Simulation summary

Q: What does WC give for VCu3 (space group P4/mmm, no. 123)?
A: The theoretical Eg is 0.0 eV.

Q: What does r²SCAN give for Ag2CaSiS4 (space group Pmn2_1, no. 31)?
A: The atomic volume is 23 Å3/atom.

Q: What does HSE06+D3 give for C14H12N2Se4 (space group P-1, no. 2) (at 2 GPa)?
A: The theoretical Eg is 1.1 eV.

Task: estimate the SevenNet-l3i5 (machine-learned potential) result for MnRhTe (space group F-43m).
Answer: modulus of rigidity (Hill average) 13.44 GPa, E_VRH 38.84 GPa, C11 119.7 GPa, C12 117.0 GPa, C44 38.64 GPa and VRH Poisson's ratio 0.445

Q: What does rVV10 give for C6H12N4O8Ge (space group P-1, no. 2) (remark: doubtful)?
A: The electron effective mass is 8.14 m_0.

Q: What does GGA-PBEsol give for Mg3Cd2Zn3O8 (space group Cm, no. 8) (at 12 GPa)?
A: The unit cell dimension a is 21.87 Å, the b-axis length is 3.227 Å, the unit-cell edge length c is 5.564 Å, the theoretical density is 5.439 g/cm^3 and the mean NN distance is 1.943 Å.

Q: What does SevenNet-l3i5 (machine-learned potential) give for TiRh2Al5 (space group Cm)?
A: The bulk modulus K is 122 GPa.

Task: estimate the HSE result for Ni3Sn (space group P63/mmc) (+2% uniaxial strain along [0001]).
Answer: density of states N(E) averaged over approximately EF ± 0.2 eV 0.313 states/eV per atom

Q: What does r²SCAN give for Al4N3P (space group Cm)?
A: The mh* (harmonic average over directions) is 0.401 m_0 and the median photon energy hν for optical transitions is 7.255 eV.

Task: estimate the HSEsol result for PtCo3Ni (space group R3m, no. 160) (+1.5% uniaxial strain along [010], other dimensions held).
Answer: theoretical Eg 0.0 eV

Task: estimate the r²SCAN result for BeCaTe2 (space group I-42d, no. 122).
Answer: mh* (harmonic average over directions) 0.421 m_0

Q: What does LDA give for cinnabar-type HgSe (at 2 GPa)?
A: The softest optical mode frequency at q = 0 (negative if unstable) is 33.29 cm^-1.